| compound | symmetry | functional | remark | formation energy [eV/atom] | experiment |
|---|---|---|---|---|---|
| Ni6Ga4AlIn | I4/mmm | optB86b-vdW | - | -0.4 | - |
| Li3Cl2At | Imm2, #44 | PET-MAD-S 1.6 (machine-learned potential) | - | -1.8 | - |
| TaAl | P21/m | HSE06 | doubtful: it includes the strain energy of another functional's geometry | -0.3 | TaAl (phase not stated): formation enthalpy = -19.2 kcal/mol (298 K) |
| InGaAl3N5 | R3m, #160 | PBEsol | - | -1.0 | - |